MgAg3Ga3 (R-3), neutral Mg interstitial, 28-atom cell, from the pure elements by HSE06 hybrid DFT (remark: doubtful: it includes the strain energy of another functional's geometry) -> formation energy -0.77 eV